Calculations on CsCr2F6 (space group Imma) with r²SCAN+rVV10 yield a theoretical density of 4.13 g cm⁻³, a formation energy with respect to competing phases of 11 meV/atom, a cohesive energy (E_coh) of 4.57 eV atom⁻¹ and a DOS at EF of 0.32 per eV per atom. Calculations on LuSbO4 (space group P2/c) with r²SCANh yield a mean atomic volume of 12.3 Å³/atom. With r²SCAN, we obtain for CsCuF4 (space group I4/mcm) a theoretical density of 3.84 g cm⁻³, a formation energy with respect to competing phases of 65 meV/atom and a cohesive energy (E_coh) of 3.49 eV atom⁻¹. Calculations on Fe3Al2Si3 (space group P-1) with r²SCAN+rVV10 yield a theoretical density of 5.34 g cm⁻³, a formation energy with respect to competing phases of -22 meV/atom and a cohesive energy (E_coh) of 4.90 eV atom⁻¹. Calculations on Ra2ThTiO6 (space group Fm-3m) with HSE yield a calculated minimum direct band gap of 4.46 eV. Calculations on Cu3PSe4 (space group Pmn21) with GGA-PBE yield a theoretical density of 5.29 g cm⁻³, a formation energy with respect to competing phases of -25 meV/atom, a cohesive energy (E_coh) of 3.21 eV atom⁻¹ and a DOS at EF of 0.01 per eV per atom. With HSE, we obtain for BaMgHgAs2 (space group I-4m2) a calculated band gap of 0.51 eV. Calculations on EuAu (space group Pm-3m) with GGA-PBE yield a net magnetic moment μ of 3.56 μB/atom. With GGA-PBE, we obtain for Cs5AgS2 (space group Imm2) a theoretical density of 3.17 g cm⁻³, a formation energy with respect to competing phases of 50 meV/atom and a cohesive energy (E_coh) of 2.25 eV atom⁻¹. With a fit to the RPA's screening (on r²SCAN's bands), we obtain for KCdAs (space group P63/mmc) a reciprocal screening length of 1.10 Å⁻¹. Calculations on Pb2CuFeO4 (space group C2/c) with r²SCAN yield a mean atomic volume of 14.6 Å³/atom. With r²SCAN, we obtain for CaY2O4 (space group Cmcm) a mean atomic volume of 14.1 Å³/atom. Calculations on K4TlI5 (space group C2/m) with GGA-PBE yield a net magnetic moment μ of 0.00 μB/atom. Calculations on α-K2AgF4 with r²SCAN yield an enthalpy of formation of -2.29 eV atom⁻¹. With r²SCAN with spin-orbit coupling in second variation, we obtain for MnP-type CoAs an orbital contribution μL to the moment of the most magnetic atom in r²SCAN of 0.010 Bohr magnetons. Calculations on CsCr(CO3)2 (space group R-3) with r²SCAN+U yield a calculated band gap of 3.20 eV. Calculations on Fe3Ge4As3 (space group R-3m) with r²SCAN yield a mean atomic volume of 14.5 Å³/atom. Calculations on IrO2 (space group P42/mnm) with GGA-PBE yield an enthalpy of formation of -0.79 eV atom⁻¹. In experiments on it, the formation enthalpy is -57.4 kcal/mol (298 K). Calculations on Mn2MoO4 (space group C2/c) with r²SCAN+U yield a net magnetic moment μ of 0.00 μB/atom. Calculations on monoclinic LiFeBO3 (space group C2/c) with r²SCAN+U (remark: the magnetic order is undecided) yield a maximum local magnetic moment of 3.34 Bohr magnetons and a μ0M of 0.79 T. With r²SCAN, we obtain for Th3CoNi2Al3 (space group P-62m) a shear modulus of elasticity of 43 GPa and a Young modulus of 114 GPa. With r²SCAN, we obtain for Sc2Ni2Pb (space group Cmmm) a net magnetic moment μ of 0.00 μB/atom. Calculations on HfMnPd2 (space group Fm-3m) with r²SCAN yield a mean atomic volume of 16.6 Å³/atom. Calculations on Bi2Sb2Te3 (space group R-3m) with GGA-PBE yield an enthalpy of formation of -0.17 eV atom⁻¹.